{"formula": "fcc Rh Σ3 [1-10] ATGB with (44-5)/(-2-27) planes", "xc": "LAK + Landauer transport", "remark": "the same calculation in r2SCAN missed its lab check", "RA product [fΩ m²]": 0.398, "⟨R⟩ for electrons impinging from the (44-5) grain [%]": 46.4, "⟨R⟩ for electrons impinging from the (-2-27) grain [%]": 49.6, "ballistic Landauer conductance per unit area [×10¹⁵ S/m²]": 1.204}
{"formula": "a-In-Zn-O (cation ratio In:Zn = 1:1)", "case": "O atom (bonded to 2 In and 2 Zn; 3.19 Å from the defect) at interstitial H (charge -1; as a hydroxyl; nearest metals Zn at 2.5 Å, Zn at 2.5 Å, Zn at 2.6 Å, In at 2.6 Å and In at 2.6 Å)", "xc": "r2SCAN", "remark": "such values missed their lab check; a learned potential made the glass; metals trap two of the electrons, and in HSE06 such forms are almost never as stable as charge +1", "¹⁷O NMR quadrupolar coupling parameter C_Q [MHz]": -1.11, "quadrupole asymmetry parameter η": 0.68}
{"formula": "cubic HfZn22", "sg": "Fd-3m, no. 227", "xc": "optB88-vdW//rev-vdW-DF2", "remark": "not checked against measurements", "harmonic formation enthalpy at 298 K [eV atom⁻¹]": -0.037}
{"formula": "CsCl-type ScZn", "xc": "rev-vdW-DF2", "remark": "not checked against measurements", "harmonic formation enthalpy at 298 K [eV atom⁻¹]": -0.401}
{"formula": "Ti(OMe)4 adsorbed on bare cubic TaN(100), distorted", "case": "molecular adsorbate, areal density 0.65 nm⁻²", "xc": "vdW-DF2", "remark": "the same calculation in r2SCAN+rVV10 missed its lab check; the clean slab has a lower form in this method; the thin slab distorts; counts from the monomer, though the vapour can be largely dimers; the surface is metastable, as it has a lower form", "electronic adsorption energy ΔE_ads, exothermic negative [eV]": -3.85}
{"formula": "wurtzite Al0.75Sc0.25N with Ca on 6.25% of the cation sites and compensating vacancies on 2.08% of the N sites", "case": "unstressed, disorder represented by a single Al33Sc12Ca3N47 quasirandom cell", "xc": "r2SCAN+rVV10", "mean Z* of N normal to the c axis [e]": -2.73, "mean transverse (Born) effective charge Z*_T of N for displacement and polarization along c [e]": -2.90}
{"formula": "bare Cu(111)", "case": "surface Cu atom (bonded to 9 Cu, and to Hf of the adsorbate; 0.3 Å below the adsorbate-free surface's top heavy atom) beside intact adsorbed HfBr4, coverage 1.14 per nm²", "xc": "r2SCAN+rVV10", "minimum Cu–Cu bond length [Å]": 2.36, "d_max(Cu–Cu) [Å]": 2.54, "copper–hafnium bond distance to the adsorbate [Å]": 2.42}
{"formula": "H_i near the SiO2/GaN interfaces (polar faces of GaN)", "case": "4.8 Å into GaN from interface 2, N face (000-1) of GaN against SiO2, bonded to 1 N at charge +1 and to 3 Ga at charge -1", "xc": "TASK", "remark": "one site in one model; a metastable level in HSE06; the same calculation in HSE06 missed its lab check", "energy of the 0/-1 transition level relative to the valence-band edge of GaN [eV]": 1.27}